Simulation summary

Sn2SiN4 [P2_1/m, no. 11]
functional: PET-MAD-S 1.6 (machine-learned potential)
shear modulus (Hill average): 47.28 GPa
Young's modulus (Hill average): 128.9 GPa
highest zone-centre vibration of the computed cell: 954.7 cm⁻¹
energy of mixing from Si3N4 and Sn3N4 in the P63/m structure: 90.97 meV/atom
Poisson's ratio (Hill average): 0.364
Vickers hardness (empirical estimate): 7.139 GPa

HgCdCs2Sb2 [P-6m2, no. 187]
functional: PET-MAD-S 1.6 (machine-learned potential)
shear modulus (Hill average): 14.80 GPa
Young's modulus (Hill average): 36.14 GPa
elastic constant C11: 59.16 GPa
elastic constant C12: 20.11 GPa
elastic constant C13: 6.11 GPa
elastic constant C33: 28.88 GPa

Lu3C [Immm, no. 71]
functional: PET-OMat-S (machine-learned potential)
shear modulus (Hill average): 38.53 GPa
Young's modulus (Hill average): 95.48 GPa
Poisson's ratio (Hill average): 0.239
longitudinal speed of sound in a polycrystal: 3.414 km/s
transverse speed of sound in a polycrystal: 1.999 km/s
elastic Debye temperature: 231.7 K

Ti4CuAl3 [P4/mmm]
functional: EAM (force field)
shear modulus (Hill average): 26.40 GPa
Young's modulus (Hill average): 71.20 GPa
elastic constant C11: 132.6 GPa
elastic constant C12: 45.57 GPa
elastic constant C13: 67.56 GPa
elastic constant C33: 86.34 GPa

AgSc2Mg [Fm-3m, no. 225]
functional: PET-OMat-S (machine-learned potential)
shear modulus (Hill average): 25.52 GPa
Young's modulus (Hill average): 67.13 GPa
elastic constant C11: 78.02 GPa
elastic constant C12: 51.83 GPa
elastic constant C44: 39.80 GPa
Poisson's ratio (Hill average): 0.315

Tl3La3Se2STe3 [Cm, no. 8]
functional: MACE-MPA-0 (machine-learned potential)
shear modulus (Hill average): 15.14 GPa
Young's modulus (Hill average): 38.51 GPa
highest zone-centre vibration of the computed cell: 193.0 cm⁻¹
energy of mixing from LaTlSeTe and LaTlSTe in the R3m structure: -1.563 meV/atom
Poisson's ratio (Hill average): 0.272
longitudinal speed of sound in a polycrystal: 2.781 km/s

ordered CuS0.5Te0.5 [P-4m2, no. 115]
functional: MACE-MPA-0 (machine-learned potential)
shear modulus (Hill average): 15.24 GPa
Young's modulus (Hill average): 42.21 GPa
elastic constant C11: 74.81 GPa
elastic constant C12: 45.62 GPa
elastic constant C13: 56.85 GPa
elastic constant C33: 86.93 GPa

LaAgOS [P4/nmm]
functional: DFT (PBEsol)
shear modulus (Hill average): 40.96 GPa
Young's modulus (Hill average): 105.7 GPa
elastic constant C11: 166.6 GPa
elastic constant C12: 58.50 GPa
elastic constant C13: 58.38 GPa

Zr3Ru6Sn2Ge [Immm]
functional: PET-OMat-S (machine-learned potential)
shear modulus (Hill average): 99.99 GPa
Young's modulus (Hill average): 255.7 GPa
highest zone-centre vibration of the computed cell: 236.6 cm⁻¹
energy of mixing from ZrRu2Sn and ZrRu2Ge in the Fm-3m structure: 7.864 meV/atom
Poisson's ratio (Hill average): 0.278
longitudinal speed of sound in a polycrystal: 5.703 km/s

PbZnAg2Se4 [I-4, no. 82]
functional: PET-OMAD-S (machine-learned potential)
shear modulus (Hill average): 15.64 GPa
Young's modulus (Hill average): 42.61 GPa
elastic constant C11: 64.36 GPa
elastic constant C12: 45.68 GPa
elastic constant C13: 45.72 GPa
elastic constant C33: 59.71 GPa

AgSbS3 [Cmcm, no. 63]
functional: DFT (PBEsol)
shear modulus (Hill average): 17.30 GPa
Young's modulus (Hill average): 47.49 GPa
highest zone-centre vibration of the computed cell: 442.6 cm⁻¹
Poisson's ratio (Hill average): 0.373
longitudinal speed of sound in a polycrystal: 4.079 km/s
transverse speed of sound in a polycrystal: 1.836 km/s

ZrGe3Si2N8 [R-3m, no. 166]
functional: PET-OMat-S (machine-learned potential)
shear modulus (Hill average): 151.1 GPa
Young's modulus (Hill average): 367.6 GPa
elastic constant C11: 467.1 GPa
elastic constant C12: 113.6 GPa
elastic constant C13: 98.65 GPa
elastic constant C33: 398.1 GPa

Ga2Li2SeTe3 [C2, no. 5]
functional: PET-OMat-S (machine-learned potential)
shear modulus (Hill average): 15.00 GPa
Young's modulus (Hill average): 38.29 GPa
Poisson's ratio (Hill average): 0.276
longitudinal speed of sound in a polycrystal: 3.319 km/s
transverse speed of sound in a polycrystal: 1.845 km/s
elastic Debye temperature: 199.2 K

GaIn5P4As2 [P3m1, no. 156]
functional: PET-MAD-S 1.6 (machine-learned potential)
shear modulus (Hill average): 30.05 GPa
Young's modulus (Hill average): 77.81 GPa
elastic constant C11: 107.3 GPa
elastic constant C12: 42.87 GPa
elastic constant C13: 35.78 GPa
elastic constant C33: 124.7 GPa

Lu2S2BrI [Pmm2, no. 25]
functional: PET-OMat-S+D3(BJ) (machine-learned potential)
shear modulus (Hill average): 20.12 GPa
Young's modulus (Hill average): 49.14 GPa
Poisson's ratio (Hill average): 0.221

AgSc5Se8 [F-43m, no. 216]
functional: PET-MAD-S 1.6 (machine-learned potential)
shear modulus (Hill average): 16.91 GPa
Young's modulus (Hill average): 46.48 GPa
elastic constant C11: 75.82 GPa
elastic constant C12: 54.57 GPa
elastic constant C44: 23.09 GPa
Poisson's ratio (Hill average): 0.374

NaSr2InI2Br4 [P1]
functional: MACE-MPA-0 (machine-learned potential)
shear modulus (Hill average): 5.13 GPa
Young's modulus (Hill average): 13.90 GPa
highest zone-centre vibration of the computed cell: 132.8 cm⁻¹
energy of mixing from NaSr2InBr6 and NaSr2InI6 in the R3 structure: 6.227 meV/atom
Poisson's ratio (Hill average): 0.354
longitudinal speed of sound in a polycrystal: 2.511 km/s

ordered In0.2Ga0.8N [Imm2, no. 44]
functional: DFT (PBEsol)
shear modulus (Hill average): 91.95 GPa
Young's modulus (Hill average): 234.6 GPa
Poisson's ratio (Hill average): 0.276
Vickers hardness (empirical estimate): 13.88 GPa
longitudinal speed of sound in a polycrystal: 6.832 km/s

ordered PbSe0.8Te0.2 [I4/mmm, no. 139]
functional: DFT (PBEsol)
shear modulus (Hill average): 29.05 GPa
Young's modulus (Hill average): 73.27 GPa
elastic constant C11: 88.81 GPa
elastic constant C12: 54.99 GPa
elastic constant C13: 9.62 GPa
elastic constant C33: 133.9 GPa

Cu9Au2Pt [P-3m1, no. 164]
functional: MACE-MPA-0 (machine-learned potential)
shear modulus (Hill average): 51.10 GPa
Young's modulus (Hill average): 137.0 GPa
elastic constant C11: 226.9 GPa
elastic constant C12: 108.1 GPa
elastic constant C13: 93.50 GPa
elastic constant C33: 242.5 GPa

PdNi5Mg3Sb3 [Imm2, no. 44]
functional: MACE-MPA-0 (machine-learned potential)
shear modulus (Hill average): 31.24 GPa
Young's modulus (Hill average): 85.48 GPa
highest zone-centre vibration of the computed cell: 264.5 cm⁻¹
energy of mixing from MgPd2Sb and MgNi2Sb in the Fm-3m structure: 7.863 meV/atom
Poisson's ratio (Hill average): 0.368
longitudinal speed of sound in a polycrystal: 4.449 km/s

Al3Ru3W2 [Amm2, no. 38]
functional: PET-OMAD-S (machine-learned potential)
shear modulus (Hill average): 88.66 GPa
Young's modulus (Hill average): 235.4 GPa
Poisson's ratio (Hill average): 0.328
longitudinal speed of sound in a polycrystal: 5.619 km/s
transverse speed of sound in a polycrystal: 2.844 km/s
elastic Debye temperature: 391.6 K

PtCuW2 [P4/mmm, no. 123]
functional: DFT (PBEsol)
shear modulus (Hill average): 100.1 GPa
Young's modulus (Hill average): 268.7 GPa
elastic constant C11: 345.6 GPa
elastic constant C12: 283.8 GPa
elastic constant C13: 222.8 GPa
elastic constant C33: 394.6 GPa

Zn4Be2S2TeSe3 [C2, no. 5]
functional: SevenNet-l3i5+D3(BJ) (machine-learned potential)
shear modulus (Hill average): 27.73 GPa
Young's modulus (Hill average): 73.75 GPa
Poisson's ratio (Hill average): 0.330
longitudinal speed of sound in a polycrystal: 4.787 km/s
transverse speed of sound in a polycrystal: 2.412 km/s
elastic Debye temperature: 293.9 K